DFT results

When ε-TaN(10-11), N-terminated, with one N at 4.8 Å depth replaced by Ga is calculated with RPBE on rescaled rev-vdW-DF2 geometries (remark: the same calculation in rev-vdW-DF2 missed its lab check on pure metals), the N→Ga substitution energy, Ga from gaseous GaH3 minus 3/2 H2, N to gaseous NH3 minus 3/2 H2 is 5.38 eV.

When Rh in place of one Mo atom in the top plane of the stepped Mo(321) surface is calculated with RPBE on rescaled rev-vdW-DF2 geometries (remark: the same calculation in rev-vdW-DF2 missed its lab check on pure metals), the formation energy of substitutional Rh on the Mo site (referenced to the elemental solids) is -0.76 eV and the solute segregation energy (zero at the corresponding site 4.0 Å deep, negative where this site is more stable) is -1.22 eV.